Simulation summary

We ran rev-vdW-DF2 on CH3CH(CH3)OH adsorbed on Mo(110) precovered with 1.7 PhEt per nm² (1.75 nm² cell, PhEt: ethylbenzene) (remark: this method missed its lab check on clean surfaces; the search may have missed a lower arrangement of the layer; the clean surface's cell may differ in width) and found that its ΔE_ads relative to the clean surface (positive = weaker adsorption) is 0.20 eV.
We ran optB88-vdW//rev-vdW-DF2 on BH2 on acac-precovered Rh(111) (1.3 acac/nm²) (1.57 nm² cell, acac: acetylacetonate) (remark: the same calculation in rev-vdW-DF2 missed its lab check on clean surfaces; a bond is so stretched that an adsorbate may be little more than its pieces; the clean surface's cell may differ in width) and found that its ΔE_ads relative to the clean surface (positive = weaker adsorption) is -0.02 eV.
We ran RPBE//rev-vdW-DF2 on Ru(cyclo[CCHCHCHCH]) adsorbed on Ru(0001) precovered with 3.9 CN per nm² (1.02 nm² surface supercell) (remark: the same calculation in rev-vdW-DF2 missed its lab check on clean surfaces; it binds differently on the clean surface) and found that its ΔE_ads relative to the clean surface (positive = weaker adsorption) is -0.28 eV.
When monatomic hydrogen adsorbed on the (111) facet of Ir after adsorption of ethyl-Cp groups to an areal density of 1.9 nm⁻² (1.61 nm² surface supercell) is calculated with optB88-vdW//rev-vdW-DF2 (remark: the same calculation in rev-vdW-DF2 missed its lab check on clean surfaces; the clean surface's cell may differ in width), the ΔE_ads relative to the clean surface (positive = weaker adsorption) is 0.13 eV.
When Al(dmap) adsorbed on Al-terminated θ-CuAl2(001) precovered with 2.7 dmap per nm² (1.83 nm² cell, dmap: 1-dimethylamino-2-propoxide) is calculated with rev-vdW-DF2 (remark: this method missed its lab check on clean surfaces; the surface itself rearranges; the search may have missed a lower arrangement of the layer; the clean surface's cell may differ in width; it binds differently on the clean surface), the ΔE_ads relative to the clean surface (positive = weaker adsorption) is 2.02 eV.